Formula; Space group; Theory; Hole mass (in the ab plane) [m_e]; Hole mass (along c) [m_e]
Ba6Sc2W3O18; R-3m; r²SCAN; 3.2; 8.5